Simulation summary

Formula  Case  Theory  Remark  Estimated outward kinetic energy of the ejected Cl atom after a recoil of 6.752 eV [eV]  Estimated outward kinetic energy of the ejected Cl atom after a recoil of 8.483 eV [eV]
chlorinated monoclinic HfO2(-111), with 2.3 terminal Cl and 6.9 bridging Cl per nm²  recoil ejection of Cl from the surface, kick 25° from the outward normal at a random open azimuth to the Cl atom, which has 1 Cl-Hf bond to the surface and is outermost, 1.31 nm² cell at 0 K  r2SCAN molecular dynamics  not checked against measurements  0.62  1.94